Calculated properties

AM05 predicts that LaCu2AsP (space group Cmcm) (remark: doubtful: it includes the strain energy of another functional's geometry) has an energy of formation of -0.70 eV per atom.

r²SCAN predicts that V4Zr (space group I4/m) has a volume of 15.3 Å³ per atom.

BEEF-vdW predicts that Sc3HfCo4 (space group Pmmm) ((001) in-plane biaxial strain of -0.75%) has a net moment of 0.18 μB per atom.

LDA gives NaCNS (space group Pbcm) a mean electron mass of 1.11 electron masses.

r2SCAN-L gives Pd5Bi (space group Cmme) (+0.75% [100] uniaxial strain) a theoretical band gap of 0.00 eV.

GLLB-SC gives BeCd6Te7 (space group R3) a mean electron mass of 0.10 electron masses.

r2SCAN+rVV10 predicts that MgAt2 (space group I-42d) (remark: doubtful: it includes the strain energy of another functional's geometry) has an energy of formation of -1.14 eV per atom.

r²SCAN predicts that RuCuZn2 (space group P4/mmm) has a volume of 13.0 Å³ per atom.

PBEsol+DMFT predicts that NiZrGeAs (space group P4/nmm) (+2.25% [110]/[001] shear strain) has a largest lasting moment of a d shell in the paramagnet of 0.133 μB, a largest instantaneous moment of a d shell of 0.979 μB and a mass enhancement of the quasiparticles of 1.242.

BEEF-vdW predicts that Hf3Mn2Pd (space group P4/mmm) (remark: doubtful: the average over energy may be far from the value at the Fermi level itself, and can even change the other way) has a density of states within about 0.2 eV of the Fermi level of 0.482 states/eV per atom.

r2SCAN+D3(BJ)-ATM gives ScPtCuSn (space group F-43m) (on the lattice of ScPtCuGa) a density of states within about 0.2 eV of the Fermi level of 0.282 states/eV per atom and a mean Fermi velocity of 5.216 10⁵ m/s.

r²SCAN gives MgLaPtIn3 (space group Pmma) ((001) in-plane biaxial strain of -3%) a density of states within about 0.4 eV of the Fermi level of 0.320 states/eV per atom, an energy relative to the unstrained cell of 22.29 meV/atom and a mean in-plane stress, positive in tension of -5.248 GPa.